Computed values

the Al2O3/Co3Cr interface was studied in DFT-r2SCAN (remark: a learned potential made the glass), where its work function of the parted electrode equals 4.30 eV and its unrelaxed work of separation equals 1.78 J/m². Within DFT-r2SCAN, ZrGe2 on SiGe(110) is found to have an interface energy of 1.17 J/m². the interface of Ga0.5In0.5As with Al0.5In0.5As on Ga0.5In0.5As(001) was studied in HSE06 with spin–orbit coupling, where its electron barrier from the first layer into the second equals 0.500 eV, its hole barrier from the first layer into the second equals 0.267 eV, its theoretical first layer's gap equals 0.681 eV and its theoretical second layer's gap equals 1.45 eV. Within r2SCAN+rVV10 with HSE06 band edges, P-4m2 Si3Ge(112) [diamond structure (110)] on Pnnm RuSb2(110) is found to have a valence offset (film less substrate) of 0.268 eV and a conduction offset (film less substrate) of 0.571 eV. Within DFT-r2SCAN, magnesium metaborate (C2/c) is found to have a volume of 7.8 Å³ per atom. the InAlP2 (110)–Pb interface was studied in DFT-r2SCAN, where its interface energy equals 0.611 J/m². Within r2SCAN+rVV10 with HSE06 band edges, a C2/c ZnSiO3 (110)/P4_2/mnm TiO2 (100) stack, fit 2 is found to have a valence offset (film less substrate) of -0.658 eV and a conduction offset (film less substrate) of 1.52 eV. Within r2SCAN+rVV10, Ni(111) on HfO2(−111) (baddeleyite structure) is found to have a spacing of 1.50 Å.